When a cobalt interstitial defect in tetragonal ZrO2 is calculated with HSE (remark: a lower state may be missing; this method missed its lab check on levels), the ZPL (h⁺ capture at q = +1) is 3.35 eV, the reorganization energy for hole capture by the q = +1 defect is 0.94 eV, the mean phonon energy of the q → q + 1 hole-capture transition with q = +1 is 61 meV, the lower bound on the Huang–Rhys factor S for hole capture in charge state +1 is 15.4, the classical energy barrier for hole capture by multiphonon emission at charge +1 is 1.53 eV and the vertical emission energy for radiative hole capture by the +1 state is 2.40 eV.
We ran r2SCAN+rVV10 with HSE06 band edges on a chromium substitutional on indium in In3AlAs4 in P-43m (chemically ordered alloy) (remark: this method missed its lab check on levels) and found that its 0–0 transition energy for electron capture starting from charge state +1 is 0.75 eV.
When Na on Mo's site in 3R-MoS2 in R3m is calculated with r2SCAN+rVV10 with HSE06 band edges, the ZPL (h⁺ capture at q = -2) is 0.86 eV, the reorganization energy for hole capture by the q = -2 defect is 0.04 eV and the PL band width W(300 K) for hole capture by the -2 state is 0.11 eV.
When a molybdenum substitutional on gallium in GaP is calculated with r2SCAN with HSE06 band edges, the 0–0 transition energy for electron capture starting from charge state +1 is 1.31 eV, the relaxation energy E_rel (electron capture, initial charge +1) is 0.15 eV, the mean phonon energy ħω for electron capture at q = +1 is 32 meV, the lower bound on the Huang–Rhys factor S for electron capture in charge state +1 is 4.8, the classical CC-diagram barrier to nonradiative electron trapping by a defect of charge +1 is 2.15 eV and the emission FWHM at room temperature for electron capture in charge state +1 is 0.22 eV.
When a platinum substitutional on indium in InAs is calculated with DD-RSH-CAM (remark: this method missed its lab check on levels), the ZPL (h⁺ capture at q = 0) is 0.28 eV, the reorganization energy for hole capture by the q = 0 defect is 0.15 eV, the mean phonon energy of the q → q + 1 hole-capture transition with q = 0 is 17 meV, the lower bound on the Huang–Rhys factor S for hole capture in charge state 0 is 8.8 and the classical energy barrier for hole capture by multiphonon emission at charge 0 is 0.03 eV.
When Ru on Si's site in 4H-SiC in P63mc (on the 2b site with 4 C neighbours at a mean 1.89 Å) is calculated with r2SCAN with HSE06 band edges, the 0–0 transition energy for electron capture starting from charge state +1 is 2.22 eV, the relaxation energy E_rel (electron capture, initial charge +1) is 0.25 eV, the mean phonon energy ħω for electron capture at q = +1 is 87 meV, the lower bound on the Huang–Rhys factor S for electron capture in charge state +1 is 2.8, the classical CC-diagram barrier to nonradiative electron trapping by a defect of charge +1 is 3.98 eV and the emission FWHM at room temperature for electron capture in charge state +1 is 0.36 eV.
When a gold interstitial defect in hexagonal BN is calculated with DD-RSH-CAM (remark: a lower state may be missing; this method missed its lab check on levels), the ZPL (h⁺ capture at q = 0) is 4.24 eV, the reorganization energy for hole capture by the q = 0 defect is 1.12 eV, the mean phonon energy of the q → q + 1 hole-capture transition with q = 0 is 89 meV, the classical energy barrier for hole capture by multiphonon emission at charge 0 is 2.17 eV, the vertical emission energy for radiative hole capture by the 0 state is 3.12 eV and the PL band width W(300 K) for hole capture by the 0 state is 0.77 eV.
When Rh on C's site in C in Fd-3m is calculated with r2SCAN with HSE06 band edges, the ZPL (h⁺ capture at q = 0) is 3.07 eV, the reorganization energy for hole capture by the q = 0 defect is 0.32 eV, the mean phonon energy of the q → q + 1 hole-capture transition with q = 0 is 93 meV, the lower bound on the Huang–Rhys factor S for hole capture in charge state 0 is 3.4, the classical energy barrier for hole capture by multiphonon emission at charge 0 is 5.89 eV and the PL band width W(300 K) for hole capture by the 0 state is 0.42 eV.